Computed values

PBEsol gives a neutral Al vacancy in CoAl (R-3m) (32-atom cell) (remark: doubtful) a total spin moment ms of the cell of 10.3 μ_B.
PBEsol gives tetragonal CoRuGeSi(110) (P4mm) (6.6 Å thick) an average nearest-neighbor distance of 2.345 Å, a film thickness t from the outermost nuclear positions of 4.843 Å and a shortest nearest-neighbor distance of 2.215 Å.
PBE+D3 gives an atomically thin sheet of trigonal InGaSSe (P3m1) (thickness of 4 layers) a cleaving energy of 0.3 J m-2.
SCAN gives V_Li⁰ in alpha-lithium iodate (supercell size: 30 atoms, reference: pure elements) (remark: doubtful: it includes the strain energy of another functional's geometry) a ΔEf of 5.6 eV.
optB88-vdW predicts that Sb_Ge (site 3 of 4) in triclinic Ge₂Si (P-1) (sublattice concentration 1/16) (remark: doubtful) has a ΔE_sub of 0.8 eV.
PBE predicts that trigonal VSi₃C₄(11-20) (P3m1) (7.8 Å thick) (remark: doubtful: the gap is so narrow that the bands may be crossed or inverted) has a computed band gap Eg of 0.1 eV.
LDA gives V_Mg⁰ (site 1 of 2) in rhombohedral Mg₄MnO₅ (R-3m) (supercell size: 40 atoms, reference: pure elements) (remark: doubtful: it includes the strain energy of another functional's geometry) a ΔEf of 4.0 eV.
PET-OMat-S (machine-learned potential) predicts that monoclinic YSc₂N₃(010) (C2/m) (14.8 Å thick) has a surface energy σ of 2.1 J m-2.
PBE+D3(BJ) predicts that In_Pt (next to 3 Se and 3 Te) in a sheet of Pt₂SSe₂Te (sublattice concentration 1/8) (remark: doubtful) has a workfunction of 5.2 eV.
r2SCAN gives orthorhombic LaTiGe₂(001) (Cmcm) (4.1 Å thick) an electronic density of states near the Fermi level (within about 0.2 eV) of 1.094 states/eV per atom.
HSE06@PBE gives Hf2ZrS6 (C2/m) a computed minimum direct energy gap of 1.921 eV.
PBE predicts that orthorhombic magnesium metasilicate(001) (Pnma) (7.2 Å thick) has a conduction band minimum below the vacuum level of 3.4 eV.